Simulation summary

- KAu2UI8 [P-1]: r2SCAN+rVV10 electrons per atom (filled shells, K 3p) 6.0, band centre from the valence band top (filled shells, K 3p) -13.40 eV, electrons per atom (filled shells, Au 5d) 9.7, band centre from the valence band top (filled shells, Au 5d) -3.04 eV, electrons per atom (filled shells, U 6d) 2.7, electrons per atom (filled shells, U 5f) 2.9
- IrF3 [C2/m]: r2SCAN+rVV10 hole density of states mass 10 m_e, effective density of valence states at 300 K 8.4e+20 per cm³, distance to the next valence band 0.22 eV
- NiCu2 [Cm]: r²SCAN resistivity times mean free path along worst axis 10.9 ×10⁻¹⁶ Ω m², spin polarisation of current 28 %
- V4Zn5 [I4/mmm]: r²SCAN elastic constant (C11) 181 GPa, elastic constant (C12) 81.8 GPa, elastic constant (C13) 90.6 GPa, elastic constant (C33) 142 GPa, elastic constant (C44) 93.8 GPa, elastic constant (C66) 54.1 GPa